* Mg-doped tetragonal (P42/nmc) HfO2 with Mg on 6.25% of cation sites and compensating vacancies on 3.12% of O sites, film constrained in plane to the (111) net of the polar phase, biaxially strained by 0%, own lowest-energy orientation, alloy modeled by one Hf30Mg2O62 SQS: HSE06 on r2SCAN+rVV10 geometries (remark: the same calculation in r2SCAN+rVV10 missed its lab check; the tetragonal cell is distorted, and is tetragonal only on average) energy referenced to the polar Pca21 film 17.1 meV per formula unit
* otherwise H-covered Si(001)-2×1, band of the Si-Ge stretch of GeH3 bonded to Si (mixed with the motion of the slab's own bonds; one mode per cell) at the reacting site after the step Ge2H6(g) → GeH3* + GeH3* (at the two atoms of one dimer (bare Si and bare Sn)), 2.4 nm² cell: rev-vdW-DF2 (remark: not checked against measurements; the product may have lower forms; less sure, as it couples to atoms that were held) IR band intensity per simulation cell (electric field along the surface normal) 0.0 km/mol
* CHF3 adsorbed on aminated monoclinic HfO2(001), with 3.8 bridging NH2 and 3.8 bridging OH per nm², coverage 0.95 per nm², intact: r2SCAN+rVV10 (remark: the surface is metastable, as it has a lower form) q_ads (Bader, net) -0.03 e, VL shift upon adsorption 0.15 eV
* Sb2Te3, recoil event initiated on the tellurium sublattice, tetradymite structure, PKA bonded to 3 Sb, 140-atom supercell at 0 K, r2SCAN+rVV10 lattice, recoil along [0.09 0.91 -1 0.08], 16° from the nearest bond direction, impact parameter 0.8 Å with the Sb atom 2.9 Å ahead, single trajectory at 17.2 eV recoil energy: RPBE on r2SCAN geometries (remark: not checked against measurements) excess potential energy ΔE_pot over the pristine lattice at the trajectory's highest-energy snapshot 10.13 eV
* galena (PbS), carbon at the sulfur position: hybrid DFT (HSE06) (remark: a charge may not be stable; a further charge may be stable; this method missed its lab check) highest thermodynamically stable charge state 4 e, lower limit of the stable charge states -2 e
* *ZrCl2 + *H → *ZrCl + *HCl on ZrAl3(110) (D0₂₃, Al-terminated): harmonic transition-state theory on r2SCAN+rVV10//rev-vdW-DF2 (remark: the same calculation in rev-vdW-DF2 missed its lab check on barriers; a lower minimum lies just before the saddle) log10 of the forward rate constant in site⁻¹ s⁻¹ at 200 °C and unit coverages -9.0, log10 of the forward rate constant in site⁻¹ s⁻¹ at 300 °C and unit coverages -5.0, log10 of the forward rate constant in site⁻¹ s⁻¹ at 400 °C and unit coverages -2.2
* BN (space group F-43m), Mg on B's site, charge 0, spin 1/2, about C3v symmetry, nucleus: B with 4 N at 1.50 to 1.59 Å, 3.23 Å from the atom with the most spin, mean of 6 alike: hybrid DFT (HSE06) (remark: in a test radical the isotropic part was over 25% off the all-electron value) smallest-magnitude ¹¹B A-tensor principal component -1.08 MHz, ¹¹B principal hyperfine component A2 (intermediate in magnitude) -2.02 MHz, boron-11 HFC principal value (largest in magnitude) -2.40 MHz, core-polarization contribution to the ¹¹B isotropic hyperfine coupling constant 0.11 MHz
* short-circuited Rh(111)/Hf0.5Zr0.5O2(111)/Rh(111) capacitor with the film in the ferroelectric Pca2_1 phase, 6 cation planes thick, ordered alloy, fcc Rh strained to fit the film, abrupt single-domain model, polarization counted from cubic fluorite, with 1/2 O added and 1/2 H added for each outermost cation at its top interface, polarized toward the top interface: r2SCAN+rVV10 (remark: not checked against measurements) normal component of the electric field within the film (negative if directed against the polarisation) 2.7 MV/cm